Simulation summary

amorphous InGaZnO4, O atom (bonded to 2 In and 2 Zn; 2.68 Å from the defect) at interstitial H (charge -1; as H on metal; nearest metals Zn at 1.7 Å, In at 1.8 Å, Zn at 2.8 Å, In at 2.8 Å and Ga at 2.9 Å)
functional: LAK on r²SCAN geometries
remark: such values missed their lab check; a learned potential made the glass; usually not the lowest form at this charge
quadrupole coupling C_Q of ¹⁷O: 3.26 MHz